Ba<sub>2</sub>Pt<sub>3</sub> (space group #64) by the Boltzmann equation for a metal (on r2SCAN's electron-phonon coupling, with PBEsol's spin-orbit correction) → electron MFP at 300 K (r²SCAN, incl. SOC correction if any) 11.6 nm, resistivity due to electron-phonon scattering at 300 K 40.70 μΩ cm, electrical resistivity of a square nanowire 8 nm wide at 300 K (r2SCAN, with any SOC correction) 45.9 μΩ cm, Drude relaxation time at 300 K (r2SCAN, with any spin-orbit correction) 25.1 fs, ratio of worst-direction to best-direction resistivity in r2SCAN, after any SOC correction 5.29, ρ<sub>ph</sub>(300 K) along the best-conducting direction (r2SCAN, SOC-corrected where applicable) 23.76 μΩ cm
trigonal barium disilicide (space group #164) by phonons alone in r2SCAN, at 300 K → electron MFP at 300 K (r²SCAN, incl. SOC correction if any) 9.3 nm, ρ<sub>ph</sub>(300 K) from r2SCAN with any SOC correction 32.24 μΩ cm
ScTiN<sub>2</sub> (space group #166) by phonons alone in r2SCAN, at 300 K → electron MFP at 300 K (r²SCAN, incl. SOC correction if any) 6.8 nm, ρ<sub>ph</sub>(300 K) from r2SCAN with any SOC correction 15.26 μΩ cm
TiTa<sub>6</sub>W<sub>5</sub> (space group #71) by the Boltzmann equation for a metal (on r2SCAN's electron-phonon coupling, with PBEsol's spin-orbit correction) → electron MFP at 300 K (r²SCAN, incl. SOC correction if any) 6.4 nm, ρ<sub>ph</sub>(300 K) from r2SCAN with any SOC correction 15.15 μΩ cm, electrical resistivity of a square nanowire 8 nm wide at 300 K (r2SCAN, with any SOC correction) 18.2 μΩ cm, Drude relaxation time at 300 K (r2SCAN, with any spin-orbit correction) 10.6 fs, electrical resistivity anisotropy ratio (max/min) 1.51, electrical resistivity due to phonon scattering at 300 K along the least resistive direction 11.79 μΩ cm
TaNb5C4 (space group C2/m) by the Boltzmann equation for a metal (on r2SCAN's electron-phonon coupling, with PBEsol's spin-orbit correction) → electron MFP at 300 K (r²SCAN, incl. SOC correction if any) 7.3 nm, ρ<sub>ph</sub>(300 K) from r2SCAN with any SOC correction 33.07 μΩ cm, electrical resistivity of a square nanowire 8 nm wide at 300 K (r2SCAN, with any SOC correction) 43.0 μΩ cm, Drude relaxation time at 300 K (r2SCAN, with any spin-orbit correction) 14.4 fs, ratio of worst-direction to best-direction resistivity in r2SCAN, after any SOC correction 2.25, ρ<sub>ph</sub>(300 K) along the best-conducting direction (r2SCAN, SOC-corrected where applicable) 25.09 μΩ cm
PdAuTl2 (space group P-3m1) by the Boltzmann equation for a metal (on r2SCAN's electron-phonon coupling, with PBEsol's spin-orbit correction) → electron MFP at 300 K (r²SCAN, incl. SOC correction if any) 10.5 nm, ρ<sub>ph</sub>(300 K) from r2SCAN with any SOC correction 12.61 μΩ cm, electrical resistivity of a square nanowire 8 nm wide at 300 K (r2SCAN, with any SOC correction) 21.0 μΩ cm, Drude relaxation time at 300 K 9.7 fs, ratio of worst-direction to best-direction resistivity in r2SCAN, after any SOC correction 2.38, ρ<sub>ph</sub>(300 K) along the best-conducting direction (r2SCAN, SOC-corrected where applicable) 10.17 μΩ cm
HfTaN (space group #156) by the Boltzmann equation for a metal (on r2SCAN's electron-phonon coupling, with PBEsol's spin-orbit correction) → electron MFP at 300 K (r²SCAN, incl. SOC correction if any) 13.8 nm, resistivity due to electron-phonon scattering at 300 K 21.64 μΩ cm, electrical resistivity of a square nanowire 8 nm wide at 300 K (r2SCAN, with any SOC correction) 42.3 μΩ cm, Drude relaxation time at 300 K (r2SCAN, with any spin-orbit correction) 20.1 fs, ratio of worst-direction to best-direction resistivity in r2SCAN, after any SOC correction 1.72, ρ<sub>ph</sub>(300 K) along the best-conducting direction (r2SCAN, SOC-corrected where applicable) 15.60 μΩ cm
Zr2NiGa3 (space group Cm) by phonons alone in r2SCAN, at 300 K → electron MFP at 300 K (r²SCAN, incl. SOC correction if any) 4.8 nm, ρ<sub>ph</sub>(300 K) from r2SCAN with any SOC correction 41.43 μΩ cm